Computed values

rhombohedral LaAlO3 (R-3c) / PET-OMat-S+D3(BJ) (machine-learned potential) (remark: without LO-TO splitting) / highest phonon wavenumber at q = 0 (without LO–TO splitting) 753 cm-1
CsLi2Sb (Fm-3m, No. 225) / DFT (r2SCAN) / hole eff. mass (directional harmonic avg.) 0.260 m₀
AgCuAl2 (Pmm2, No. 25) / DFT-PBE / S-wave velocity of the polycrystalline material 2.390 km/s / Debye temperature (elastic) 321.6 K
cubic perovskite SrTiO3, -1.5% biaxial strain in the (111) plane / DFT-PBEsol / hole eff. mass (directional harmonic avg.) 1.109 m₀ / strain energy 6.721 meV atom⁻¹ / average in-plane stress (tensile positive) -5.882 GPa
Ta5P6 (P63/mcm, No. 193), +3% uniaxial strain along [11-20] / DFT-PBE / lattice parameter a 6.065 Å / lattice constant c 11.65 Å / density 9.587 g/cm^3 / mean nearest-neighbour distance 2.513 Å / shortest center-to-vertex distance in the Ta coordination polyhedron 2.508 Å / d_max from Ta to its first coordination shell 2.608 Å
Ni3Fe (I4/mmm) / DFT-PBE / density 8.669 g/cm^3 / mean nearest-neighbour distance 2.504 Å / lattice parameter a 3.541 Å / lattice constant c 7.087 Å / smallest separation between any nickel atom and another atom 2.504 Å
ScAlN2 (C2/m), +1.6% biaxial strain in the (010) plane / DFT-PBEsol / lattice parameter a 10.19 Å / b lattice parameter 3.003 Å / lattice constant c 5.343 Å / density 4.118 g/cm^3 / mean nearest-neighbour distance 2.104 Å / shortest center-to-vertex distance in the N coordination polyhedron 2.053 Å
W3Ag (P2/m, No. 10), +1% biaxial strain in the (001) plane / EAM (force field) / strain energy 4.481 meV atom⁻¹ / average in-plane stress (tensile positive) 4.295 GPa
Si3P4 (P63/m, No. 176), at 2 GPa / HSE06+D3(BJ) / theoretical E_g 0.61 eV
Au2In6Sn (P-3m1, No. 164), +2.4% biaxial strain in the (0001) plane, other dimensions held / DFT-PBEsol (remark: doubtful) / electronic DOS in a window of about ±0.4 eV centered on the Fermi energy 0.350 states/eV per atom / strain energy 10.76 meV atom⁻¹
MgZnCl4, sheet / hybrid DFT (HSE06) / CBM depth below vacuum 3.05 eV
La2Ni8ZnGa (P-6m2) / DFT (r2SCAN) / electronic DOS in a window of about ±0.4 eV centered on the Fermi energy 0.711 states/eV per atom